TaNb2B3O12 (I41/amd), temperature: 300, mass of: Ta, mass: 92.9; Boltzmann equation in r2SCAN, with Ta's mass set to 92.9; relative weight of four-phonon processes in the scattering of heat-conducting phonons at 300 K after changing the mass of one atomic species (r2SCAN Boltzmann transport) 2.4 %; mean free path Λ50 at which the normalized cumulative κ_lat reaches 0.5 (r²SCAN BTE, one element's mass modified, T = 300 K) 136.6 nm; κL along a at 300 K (BTE, r2SCAN, one element's mass modified) 35.25 W/m-K; κL along b at 300 K (r2SCAN, phonon BTE, modified mass for one element) 35.25 W/m-K; c-axis lattice thermal conductivity at 300 K from the Boltzmann transport equation in r2SCAN with the atomic mass of one element altered 45.70 W/m-K